When C3H5ClN2Se [P2_1/c] is calculated with HSE06+D3 (remark: doubtful), the hole effective mass m_h* harmonically averaged over directions is 3.735 m₀. We ran GGA-PBEsol on Al6OsReU4 [P-3m1] (+3% axial strain in the [0001] direction) and found that its a-axis length is 5.171 Å, its c-axis length is 9.251 Å, its ρ is 11.55 g/cc, its ⟨d_NN⟩ is 2.753 Å, its minimum distance from Os to its nearest neighbors is 2.742 Å and its longest Os bond length in the first coordination shell is 3.011 Å. When BBa2BrO3 [P321] is calculated with HSE, the E_f is -2.78 eV per atom. When W2Mo2S5Te3 [P3m1] (-2.4% uniaxial strain along [11-20]) is calculated with GLLB-SC, the calculated lowest direct bandgap is 0.789 eV. When O6Sr2VY [P2_1/c] (under 8 GPa) is calculated with r²SCAN (remark: doubtful), the hole effective mass m_h* harmonically averaged over directions is 3.886 m₀. We ran GGA-PBEsol on Co3NiRu3 [R3m] and found that its calculated energy gap is 0.00 eV. We ran PET-MAD-S 1.6 (machine-learned potential) on S4Sc4Se [C2/m] (remark: without LO-TO splitting) and found that its highest phonon wavenumber at q = 0 (without LO–TO splitting) is 331 1/cm. When In2SSiTe2 [P3m1] is calculated with HSE, the E_f is -0.13 eV per atom. When KLiTlP [R3m] is calculated with GGA-PBEsol, the lowest zone-center optical phonon frequency (negative if imaginary) is 75.83 1/cm. When ordered Cd0.6Mg0.4Se0.8Te0.2 [R3m] is calculated with r²SCAN, the electron effective mass is 0.15 m₀. We ran DFT-LDA on HfS8Sn2V [P3m1] (ferromagnetic order) and found that its density of states within about 0.4 eV of the Fermi energy is 0.276 states/eV per atom, its near-E_F spin polarization is 73.52 % and its largest local spin magnetic moment μ_spin is 1.136 μB. When B2CuLa2N2Rh [P-4m2] is calculated with HSE, the bulk elastic modulus is 153 GPa. We ran rSCAN on AgInMg5 [P4/mmm] and found that its cell volume per atom is 21.9 Å3/atom. When Hf5Sb4 [I4/m] is calculated with GGA-PBEsol, the density of states within about 0.2 eV of the Fermi energy is 0.946 states/eV per atom. When Pd3Y2Zn [P4/mmm] is calculated with DFT-LDA, the cell volume per atom is 17.8 Å3/atom. We ran r2SCAN+D3(BJ) on C10H5ClO3 [P-1] (under 6 GPa) (remark: doubtful) and found that its hole effective mass m_h* harmonically averaged over directions is 6.690 m₀.